Computed values

[HISS] In2Ga2NAs3 (Cm): ΔE_mix vs. Cm Ga4NAs3 and Cm In4NAs3 = -19.22 meV per atom